* Ca2Pt4SnSb3 in P-4m2: r2SCAN lightness in the CIE L*a*b* color space 75, CIELAB a* (+ red, − green) 0.00, b* coordinate in CIELAB colour space 12, C* value in CIELAB color space 12
* Fe4RhIr in C2/m: r2SCAN magnetic moment at the Rh site 1.06 μ_B, magnetic moment at the Ir site 0.88 μ_B
* Mg3In in Pmmm: r2SCAN interband ε_2 at 3 eV 4.4, interband ε_2 at 5 eV 0.85
* Ba5Nb2O9(O2) in C2/c: r2SCAN linear pressure coefficient of E_g 3.5 meV/GPa, calculated volumetric deformation potential of the energy gap -0.28 eV, calculated a_V (lowest direct gap) -0.28 eV, inverse volume compressibility 80.3 GPa
* C4H8CuN4O8 in C2/c: r²SCAN+rVV10 shifted to the HSE06 gap long-wavelength limit of the optical refractive index n_∞ 1.66, high-frequency dielectric constant 2.76, real part of the complex refractive index at 589 nm 1.68, static electronic birefringence 0.227, refractive-index anisotropy at 589 nm 0.238, Abbe number (ν_d) 42
* SrIr2PdGa4 in R-3m: r2SCAN average atomic basin volume of strontium from Bader analysis 20.0 Å3, average atomic basin volume of iridium from Bader analysis 23.7 Å3, average atomic basin volume of palladium from Bader analysis 15.2 Å3, average atomic basin volume of gallium from Bader analysis 15.5 Å3
* Ba2NiTcO6 in R-3m: HSE06 calculated bandgap 1.29 eV
* Y3Mg3Au2Ga in P-62m: r2SCAN absorption cross section per particle volume (C_abs/V) for a small sphere immersed in water, 400 to 700 nm 20 μm²/μm³, absorption cross section per particle volume (C_abs/V) for a small sphere immersed in water, 700 to 1350 nm 5.0 μm²/μm³
* NH4BPO4F in P213: r2SCAN electron effective mass m_n* (density of states) 0.57 m₀, effective density of states at the conduction band edge at room temperature 1.1e+19 cm^-3, splitting between the lowest and second-lowest conduction bands 2.10 eV, hole effective mass 24 m₀, hole density-of-states effective mass 29 m₀, valence band effective density of states N_v at room temperature 3.8e+21 cm^-3
* RbPN2 in C2/c: r²SCAN shifted to the HSE06 gap refractive index for 589 nm light polarised parallel to the b-axis 1.72, index of refraction for 589 nm light polarized perpendicular to the bc-plane 1.74, n_c(589 nm) 1.86
* Sc5Si3 in P63/mcm: r2SCAN density of states at the Fermi level 0.60 per eV per atom
* GaAmTeO6 in P-31c: r2SCAN energy above the convex hull 0.0 meV per atom, crystal binding energy relative to isolated atoms 4.77 eV/atom, theoretical density 7.65 g/cm^3, formation enthalpy with spin-orbit coupling -2.057 eV/atom